Computed values

When a complex of O-site C and Al-site Ge (C_O–Ge_Al) in sapphire (aluminum oxide) (charge +1, spin 1, about C1 symmetry, nucleus: O with 4 Al at 1.86 to 2.00 Å, 2.68 Å from the atom with the most spin) is calculated with hybrid DFT (HSE06), the atomic p spin population ρp (PAW sphere) is 0.033 electrons.
We ran hybrid DFT (HSE06) on Hf-site La (La_Hf) in hafnon (hafnium orthosilicate) (charge 0, spin 1/2, about C1 symmetry, nucleus: O with 1 Si at 1.66 Å and 2 Hf at 2.18 to 2.29 Å, 2.25 Å from the atom with the most spin) (remark: the defect's images may have set the spin's place) and found that its atomic p spin population ρp (PAW sphere) is 0.288 electrons.
When a complex of Hf-site Mg and a H interstitial (Mg_Hf–H_i) in o-hafnia (Pca2_1) (charge 0, spin 1/2, about C1 symmetry, nucleus: O with 3 Hf at 2.05 to 2.15 Å, 2.76 Å from the atom with the most spin) is calculated with hybrid DFT (HSE06) (remark: this charge is never the stable one; the electron may be partly the host's own), the atomic p spin population ρp (PAW sphere) is 0.022 electrons.
When Al on Ga's site next to Li on Ga's site in β-Ga2O3 (C2/m) (charge 0, spin 1, on the Ga site with 4 O at a mean 1.84 Å and the Ga site with 6 O at a mean 2.00 Å, about C1 symmetry, nucleus: O with 3 Ga at 1.85 to 2.00 Å, 2.49 Å from the atom with the most spin) is calculated with hybrid DFT (HSE06), the atomic p spin population ρp (PAW sphere) is 0.114 electrons.
We ran hybrid DFT (HSE06) on Zr-site Mn (Mn_Zr) in monoclinic zirconium dioxide (P2_1/c) (charge 0, spin 3/2, about C1 symmetry, nucleus: O with 1 Mn at 1.85 Å and 2 Zr at 2.10 Å, 1.85 Å from the atom with the most spin) and found that its atomic p spin population ρp (PAW sphere) is -0.055 electrons.
When Y-site Sb (Sb_Y) in cubic yttria (Ia-3) (charge +1, spin 1/2, on the Y site with 6 O at a mean 2.28 Å, about C3 symmetry, nucleus: O with 1 Sb at 2.12 Å and 3 Y at 2.32 to 2.40 Å, 2.12 Å from the atom with the most spin, mean of 3 alike) is calculated with hybrid DFT (HSE06) (remark: this charge is never the stable one), the atomic p spin population ρp (PAW sphere) is 0.062 electrons.
When a complex of Ga-site Li and N-site O (Li_Ga–O_N) in wurtzite gallium(III) nitride (P6_3mc) (charge +1, spin 1, about C1 symmetry, nucleus: N with 3 Ga at 1.95 Å and 1 Li at 2.31 Å, with the most spin, mean of 2 alike) is calculated with hybrid DFT (HSE06), the atomic p spin population ρp (PAW sphere) is 0.499 electrons.
We ran hybrid DFT (HSE06) on a complex of Mg-site B and Mg-site Li (B_Mg–Li_Mg) in B1 magnesia (charge -1, spin 1/2, about Cs symmetry, nucleus: O with 5 Mg at 1.96 to 2.05 Å, 2.75 Å from the atom with the most spin) and found that its atomic p spin population ρp (PAW sphere) is 0.021 electrons.
We ran hybrid DFT (HSE06) on a complex of Zn-site Ag and Zn-site Li (Ag_Zn–Li_Zn) in wurtzite zinc(II) oxide (charge -1, spin 1/2, about Cs symmetry, nucleus: O with 2 Zn at 1.92 Å, 1 Ag at 2.02 Å and 1 Li at 2.09 Å, 2.02 Å from the atom with the most spin) and found that its atomic p spin population ρp (PAW sphere) is 0.218 electrons.
When a complex of Al-site Ca and a N-site vacancy (Ca_Al–V_N) in wurtzite aluminum nitride (P6_3mc) (charge -1, spin 1/2, about C1 symmetry, nucleus: N with 4 Al at 1.88 Å, 1.88 Å from the atom with the most spin) is calculated with hybrid DFT (HSE06), the atomic p spin population ρp (PAW sphere) is 0.020 electrons.
When Ti-site Mn (Mn_Ti) in anatase (titania) (charge +1, spin 2, about Cs symmetry, nucleus: O with 1 Mn at 1.88 Å and 2 Ti at 1.95 to 2.02 Å, 1.88 Å from the atom with the most spin, mean of 2 alike) is calculated with hybrid DFT (HSE06) (remark: a lower, rearranged state exists; a state with opposed spins is lower; the ground state is unsure), the atomic p spin population ρp (PAW sphere) is 0.056 electrons.
When a complex of Zr-site Al and a H interstitial (Al_Zr–H_i) in HZO (HfZrO4) (Pc) (polar orthorhombic phase, Hf and Zr in alternate (001) planes, charge +1, spin 1/2, about C1 symmetry, nucleus: O with 1 Zr at 2.04 Å, 1 Hf at 2.11 Å and 1 O at 2.28 Å, with the most spin) is calculated with hybrid DFT (HSE06) (remark: a lower, rearranged state exists), the atomic p spin population ρp (PAW sphere) is 0.523 electrons.